Computed values

Task: estimate the DFT (LDA) result for polar o-ZrO₂ co-doped on the cation sublattice with La (6.25%) and Nb (6.25%) (biaxially strained (-2%) (001) film, single Zr₂₈La₂Nb₂O₆₄ SQS, coherent polarization reversal by exchange of the polar and nonpolar spacer layers) (remark: not checked against measurements).
Answer: barrier height for polarization switching 22.7 meV per formula unit, energy of the switched state referenced to the as-built state, dopants staying on the same sites -2.5 meV per formula unit and P_s = ΔP/2 along the c axis 58.7 μC/cm²

Task: estimate the HSE06 on r2SCAN+rVV10 geometries result for polar orthorhombic (Pca21) Hf0.75Zr0.25O2 with Gd on 6.25% of the cation sites and compensating vacancies on 1.56% of the O sites (stress-free, one quasi-random Hf23Zr7Gd2O63 cell, uniform polarization reversal with oxygen crossing the cation planes, through Pbcm) (remark: not checked against measurements).
Answer: barrier height for polarization switching 179.9 meV per formula unit

Q: What does HSE06 on r2SCAN+rVV10 geometries give for polar orthorhombic (Pca21) Hf0.5Zr0.5O2 with Ba on 3.12% of the cation sites and W on 3.12% of the cation sites (stress-free, one quasi-random Hf15Zr15BaWO64 cell, uniform polarization reversal with the polar and spacer layers swapping roles) (remark: not checked against measurements)?
A: The barrier height for polarization switching is 41.0 meV per formula unit.

Q: What does r2SCAN+rVV10 give for beryllium-doped ZrO₂ in the polar Pca2_1 phase, Be on 3.12% of cation sites with compensating V_O on 1.56% of O sites ((001)-oriented film at 0% biaxial strain, single Zr₃₁BeO₆₃ special quasirandom structure, lowest unconstrained polarization-switching path found for 32 formula units) (remark: not checked against measurements)?
A: The barrier height for polarization switching is 19.5 meV per formula unit.

Task: estimate the DFT (LDA) result for wurtzite-structure AlN containing 8.33 at.% zinc and 8.33 at.% zirconium relative to total cations ((0001)-oriented film at -3% biaxial strain, single Al₄₀Zn₄Zr₄N₄₈ special quasirandom structure, lowest unconstrained polarization-switching path found for 48 formula units) (remark: not checked against measurements).
Answer: barrier height for polarization switching 100.2 meV per formula unit

Task: estimate the DFT-PBEsol result for polar orthorhombic Hf₀.₅Zr₀.₅O₂ (space group Pca2_1) with 6.25% of the cations replaced by Al and 3.12% of the anions replaced by Cl (stress-free, single Hf₁₅Zr₁₅Al₂O₆₂Cl₂ special quasirandom structure, lowest-barrier path found without constraints for polarization reversal in 32 formula units) (remark: not checked against measurements).
Answer: barrier height for polarization switching 31.3 meV per formula unit

Task: estimate the DFT (LDA) result for lutetium-doped ZrO₂ in the polar Pca2_1 phase, Lu on 6.25% of cation sites with compensating V_O on 1.56% of O sites ((001)-oriented film at 0% biaxial strain, single Zr₃₀Lu₂O₆₃ special quasirandom structure, lowest unconstrained polarization-switching path found for 32 formula units) (remark: not checked against measurements).
Answer: barrier height for polarization switching 24.3 meV per formula unit

Task: estimate the DFT (LDA) result for polar orthorhombic (Pca21) HfO2 with Mg on 6.25% of the cation sites and compensating vacancies on 3.12% of the O sites ((111) film at -2% biaxial strain, one quasi-random Hf30Mg2O62 cell, uniform polarization reversal through the tetragonal structure) (remark: not checked against measurements; the tetragonal structure is distorted).
Answer: barrier height for polarization switching 34.3 meV per formula unit, energy of the switched state referenced to the as-built state, dopants staying on the same sites 11.6 meV per formula unit and P_s = ΔP/2 along the c axis 47.6 μC/cm²

Task: estimate the DFT (LDA) result for polar o-ZrO₂ co-doped on the cation sublattice with Sc (6.25%) and Mo (3.12%) (stress-free, single Zr₂₉Sc₂MoO₆₄ special quasirandom structure, lowest-barrier path found without constraints for polarization reversal in 32 formula units) (remark: not checked against measurements).
Answer: barrier height for polarization switching 30.5 meV per formula unit

Q: What does DFT-PBEsol give for polar o-HfO₂ co-doped on the cation sublattice with Ba (6.25%) and Ta (12.5%) (stress-free, single Hf₂₆Ta₄Ba₂O₆₄ special quasirandom structure, collective polarization reversal through the nonpolar tetragonal intermediate) (remark: not checked against measurements; the tetragonal structure is no minimum here, so the path may pass by others)?
A: The barrier height for polarization switching is 48.4 meV per formula unit, the energy of the switched state referenced to the as-built state, dopants staying on the same sites is -15.9 meV per formula unit and the P_s = ΔP/2 along the c axis is 53.4 μC/cm².

Task: estimate the DFT (LDA) result for polar orthorhombic ZrO₂ (space group Pca2_1) with 3.12% of the cations replaced by Al and 1.56% of the anions replaced by H (cell relaxed to zero stress, single Zr₃₁AlO₆₃H SQS, all units switched together through Pbcm, oxygen penetrating the cation planes) (remark: not checked against measurements).
Answer: barrier height for polarization switching 125.3 meV per formula unit, energy of the switched state referenced to the as-built state, dopants staying on the same sites 17.4 meV per formula unit and P_s = ΔP/2 along the c axis 68.6 μC/cm²

Task: estimate the HSE06 on r2SCAN+rVV10 geometries result for polar orthorhombic (Pca21) Hf₀.₅Zr₀.₅O₂ (biaxially strained (+2%) (101) film, single Hf₁₆Zr₁₆O₆₄ SQS, coherent polarization reversal by exchange of the polar and nonpolar spacer layers) (remark: not checked against measurements; may be too low, as this method's own top may lie elsewhere; another path to the same state is lower).
Answer: barrier height for polarization switching 39.6 meV per formula unit

Task: estimate the HSE06 on r2SCAN+rVV10 geometries result for zinc-doped Hf₀.₅Zr₀.₅O₂ in the polar Pca2_1 phase, Zn on 3.12% of cation sites with compensating V_O on 1.56% of O sites ((111) layer under equibiaxial strain of +2%, one Zr₁₆Hf₁₅ZnO₆₃ special quasi-random cell, domain-wall-free switching through Pbcm with oxygen displaced across the cation layers) (remark: not checked against measurements).
Answer: barrier height for polarization switching 179.7 meV per formula unit

Q: What does DFT-PBEsol give for polar o-Hf₀.₅Zr₀.₅O₂ co-doped on the cation sublattice with Al (12.5%) and Mo (6.25%) (mechanically free, single SQS configuration Hf₁₃Zr₁₃Al₄Mo₂O₆₄, uniform polarization flip, spacer layers turn polar and polar layers turn into spacers) (remark: not checked against measurements; another path to the same state is lower)?
A: The barrier height for polarization switching is 22.4 meV per formula unit.

Task: estimate the DFT (r2SCAN) result for neodymium-doped ZrO₂ in the polar Pca2_1 phase, Nd on 6.25% of cation sites with compensating V_O on 1.56% of O sites (biaxially strained (+2%) (111) film, single Zr₃₀Nd₂O₆₃ SQS, coherent polarization reversal through the tetragonal structure) (remark: not checked against measurements; probably an upper bound; the tetragonal structure is distorted).
Answer: barrier height for polarization switching 25.7 meV per formula unit

Q: What does DFT (LDA) give for polar o-ZrO₂ co-doped on the cation sublattice with Sc (6.25%) and V (6.25%) (mechanically free, single SQS configuration Zr₂₈Sc₂V₂O₆₄, uniform polarization flip, spacer layers turn polar and polar layers turn into spacers) (remark: not checked against measurements)?
A: The barrier height for polarization switching is 16.9 meV per formula unit, the energy of the switched state referenced to the as-built state, dopants staying on the same sites is -3.2 meV per formula unit and the P_s = ΔP/2 along the c axis is 48.5 μC/cm².